DFT results

Compound; Symmetry; System; Method; Remark; Result
ordered CdTe0.875Se0.125; F-43m, cubic; -; r²SCAN, static, by perturbation theory; -; "maximum static SHG coefficient for parallel polarizations 75.51 pm/V; static powder d_eff 55.27 pm/V"
SrLaAgTe3; Pnma, orthorhombic; temperature: 300; r²SCAN+rVV10; -; lattice contribution to the c-axis thermal conductivity at 300 K from Boltzmann transport theory at the r2SCAN level 0.73 W/m-K
beryllium iodide; Ibam, orthorhombic; temperature: 300; r²SCAN+rVV10; -; "LTC in the direction of easiest heat flow at 300 K from the phonon Boltzmann equation at the r2SCAN level 3.41 W/m-K; average LTC at 300 K excluding isotope scattering, from r2SCAN Boltzmann transport calculations 1.48 W/m-K; four-phonon scattering rate of heat-carrying phonons normalized to their total rate at 300 K (Boltzmann equation, r2SCAN functional) 21.4 %; cutoff MFP giving half of the total lattice thermal conductivity at 300 K by the BTE with the r2SCAN meta-GGA 8.7 nm; r2SCAN phonon thermal conductivity in the a direction at 300 K from Boltzmann transport theory 0.52 W/m-K; component of the lattice thermal conductivity tensor along b at 300 K (DFT-r2SCAN, BTE) 0.51 W/m-K"
BeAlSiO3N; P21/m, monoclinic; temperature: 300, grain: 20; r2SCAN; -; lattice contribution to the c-axis thermal conductivity at 300 K from Boltzmann transport theory at the r2SCAN level 56.09 W/m-K
sodium holmium fluoride; C2/c, monoclinic; -; r²SCAN0; 4f levels left out; calculated E_g 10.78 eV
Zr2BS; R-3m; (0001) surface; r2SCAN; -; surface energy 1.52 J m⁻²
lead metaniobate; C2/c, monoclinic; -; G0W0@r²SCAN, with spin-orbit coupling where it matters, averaged at 300 K, over all directions; -; ⟨m_h*⟩ (G₀W₀) 2.65 m0
Pt3TeSe3; R3m; -; phonons alone in PBEsol, at 300 K, with spin-orbit coupling; -; "ρ_ph(300 K) with SOC 22.22 uOhm cm; electronic mean free path ℓ at T = 300 K with spin–orbit interaction 9.2 nm"
Pd2B; Pbcn, orthorhombic; spin-orbit: if heavy; phonons alone in r²SCAN, at 300 K; -; "phonon contribution to the electrical resistivity at 300 K at the r2SCAN level, with any spin-orbit coupling (SOC) correction included 14.56 uOhm cm; conduction-electron mean free path at 300 K calculated with r2SCAN plus any correction for spin-orbit interaction 10.2 nm"
RbAg2; P6/mmm, hexagonal; -; r²SCAN+rVV10; -; "transparency bandwidth above the lowest plasmon energy 0.00 eV; width of the hyperbolic energy window 0.52 eV; CIELAB chroma C*_ab 6; CIELAB L* 74; colour coordinate a* -2; color coordinate b* -6"
CsPrMgS3(010); Cmcm, orthorhombic; -; r²SCAN+rVV10; 4f levels left out; ionization energy 3.63 eV
lithium peroxide; P-6m2, hexagonal; -; r²SCAN, of the electrons alone, at long wavelengths; -; "Δn 0.301; optical refractive index 1.658"
LaBS3; Pna21, orthorhombic; -; r2SCAN; -; "reflectance at a wavelength of 58.4 nm from time-dependent density functional theory 8.1 %; reflectance at a wavelength of 30.4 nm from time-dependent density functional theory 0.62 %; inverse absorption coefficient α⁻¹ at 58.4 nm from time-dependent density functional theory 11.5 nm; inverse absorption coefficient α⁻¹ at 30.4 nm from time-dependent density functional theory 79.6 nm"
Y4C3; I-43d, cubic; -; G0W0 with spin-orbit coupling; -; calculated E_g 1.06 eV
Pt2TiO6; Pbcn, orthorhombic; -; r²SCAN+U; -; "fraction of the positive contribution to thermal expansion canceled by modes with negative Grüneisen parameters at 300 K (r2SCAN+U) 0.00 %; average linear thermal expansion coefficient at 300 K from r2SCAN+U in the full quasi-harmonic approximation 4.2 ×10⁻⁶ K⁻¹"
AlHf7N8; P3m1; compare: mixture; RPBE against the same mixture relaxed again; -; RPBE energy relative to the mixture of competing phases 100 meV per atom